Simulation summary

| compound | space group | case | lab value | functional | electron affinity χ [eV] |
|---|---|---|---|---|---|
| VOF2 | P1 | (010)-oriented surface, outermost layer F, subsurface F and V2OF, from the bulk band edges | - | r2SCAN+U | 5.83 |
| rock salt CsH | Fm-3m | (111)-oriented surface, outermost layer half a plane of H, subsurface Cs, from the bulk band edges | - | r2SCAN+rVV10 | 1.74 |
| Cs2PtCl4 | P4/mmm | (111)-oriented surface, outermost layer Cl, subsurface Cs2PtCl2, from the bulk band edges | - | HSE06 | 2.98 |
| rhombohedral NaN3 | - | (11-20)-oriented surface, outermost layer NaN3, subsurface NaN3, from the bulk band edges | - | HSE06 | 0.70 |
| Cu2HgSiTe3S | Cm | (010)-oriented surface, outermost layer CuTe, subsurface HgSiTeS, from the bulk band edges | - | r2SCAN+rVV10 | 4.88 |
| Ba3SrO4 | Cmmm | (130)-oriented surface, outermost layer half a plane of BaSr, subsurface O, from the bulk band edges | - | r2SCAN | 0.06 |
| BaZn3(BO3)2F2 | P-3 | (0001)-oriented surface, outermost layer half a plane of Ba, subsurface F, from the bulk band edges | - | r2SCAN | 0.76 |
| Cu2ZnSiS4 | Pmn21 | (110) surface, ending in ZnS over CuS, from the bulk band edges | - | r2SCAN | 3.20 |
| TcSbO2F8 | P21/c | (001) surface, ending in half a plane of F over half a plane of F, O, F and TcF2, from the bulk band edges | - | r2SCAN+rVV10 | 6.69 |
| Cd3ZnTe4 | P-43m | (110)-oriented surface, outermost layer CdZnTe2, subsurface Te, from the bulk band edges | - | HSE06 | 4.05 |
| Cd4Te3S | Pmm2 | (100)-oriented surface, outermost layer Cd2TeS, subsurface Cd2Te2, from the bulk band edges | - | HSE06 | 4.31 |
| LiGaO2 | Pna21 | (010)-oriented surface, outermost layer LiGaO2, subsurface LiGaO2, from the bulk band edges | - | HSE06 | 2.85 |
| Rb2C6O4Br2·2H2O | P21/c | (11-1)-oriented surface, outermost layer Br (out of BrH), subsurface half a plane of Rb2O2, H (out of BrH) and OH, from the bulk band edges | - | r2SCAN+rVV10 | 3.47 |
| MgB9N | R-3m | (0001)-oriented surface, outermost layer Mg, subsurface 3 B, from the bulk band edges | - | r2SCAN | 3.40 |
| La4O4Se2S | Amm2 | (010) surface, ending in S (out of La4O4Se2S) over La4O4S (out of La4O4Se2S) and La4O4Se2S, from the bulk band edges | - | HSE06 | 2.78 |
| Pb2O3 | R-3 | (0001)-oriented surface, outermost layer Pb, subsurface 3 O, from the bulk band edges | - | HSE06 | 2.80 |
| Sr2TaMoO6 | I4/m | (001)-oriented surface, outermost layer Sr2O2, subsurface TaMoO4, from the bulk band edges | - | HSE06 | 0.28 |
| AuInCr4S8 | F-43m | (311)-oriented surface, outermost layer half a plane of S, subsurface Cr, 2 S, S, S and Au, from the bulk band edges | - | r2SCAN | 5.79 |
| Ge7Si25 | P1 | (010)-oriented surface, outermost layer Ge2Si6, subsurface GeSi7, from the bulk band edges | - | r2SCAN | 4.11 |
| Mg5SeS4 | I4/mmm | (110)-oriented surface, outermost layer Mg5SeS4, subsurface Mg5SeS4, from the bulk band edges | - | r2SCAN | 2.26 |
| LiBS2O8 | Pc | (021)-oriented surface, outermost layer half a plane of O, subsurface O, O (out of 3 O) and 2 O, from the bulk band edges | - | r2SCAN | 2.23 |
| tetragonal LaOCl | - | (103)-oriented surface, outermost layer Cl, subsurface LaO, from the bulk band edges | - | r2SCAN | 1.85 |
| LuYO3 | C2 | (110)-oriented surface, outermost layer O, subsurface YO and Y2O, from the bulk band edges | - | HSE06 | 0.24 |
| spinel ZnCr2O4 | - | (110)-oriented surface, outermost layer half a plane of O, subsurface half a plane of Cr, half a plane of O and ZnCrO2, from the bulk band edges | - | HSE06 | 2.42 |
| Cu2Ga2Te3Se | C2 | (110)-oriented surface, outermost layer Cu, subsurface Te and Cu, from the bulk band edges | - | HSE06 | 3.79 |
| CaP4O11 | P21/c | (001)-oriented surface, outermost layer half a plane of O, subsurface half a plane of O and 2 O, from the bulk band edges | - | HSE06 | 2.37 |
| MnGe(BO3)2 | R-3 | (10-14)-oriented surface, outermost layer O, subsurface O and B, from the bulk band edges | - | HSE06 | 2.74 |
| stannite Cu2CdGeSe4 | - | (001)-oriented surface, outermost layer half a plane of Cu, subsurface 2 Se, from the bulk band edges | - | r2SCAN | 4.68 |
| CoGeS | P21/c | (100)-oriented surface, outermost layer S, subsurface Co, from the bulk band edges | - | r2SCAN | 5.12 |
| Na3AlS3 | P21/c | (100)-oriented surface, outermost layer S, subsurface Na, from the bulk band edges | - | HSE06 | 1.62 |
| rock-salt BaTe | Fm-3m | (110) surface, ending in half a plane of BaTe over BaTe, from the bulk band edges | BaTe (cubic, Fm-3m): electron affinity = 1.43 eV (298 K) | HSE06 | 2.50 |
| BaGe2F6 | C2/c | (110)-oriented surface, outermost layer F, subsurface Ba, from the bulk band edges | - | HSE06 | 0.79 |